C on B's site in Al7BN8 (Cm) (an ordered alloy, with the pure elements as reservoirs) was studied in HSE06 (remark: not checked against measurements), where its formation energy (EF = Eg/2) equals 4.49 eV, its thermodynamically stable charge state at EF = E_VBM + Eg/2 equals 1 e, its formation energy in the +1 charge state with the Fermi level at the valence band maximum equals 1.96 eV, its formation energy in the 0 charge state with the Fermi level at the valence band maximum equals 5.08 eV and its formation energy in the -1 charge state with the Fermi level at the valence band maximum equals 9.01 eV.

Within ωB97M(2)//PBE0-D3(BJ), the gas-phase reaction Al(iBu)3 → AlH(iBu)2 + Me2C=CH2 (remark: the same calculation in ωB97M-V missed its lab check) is found to have a ΔH‡_298K for a single step of 109.7 kJ mol⁻¹.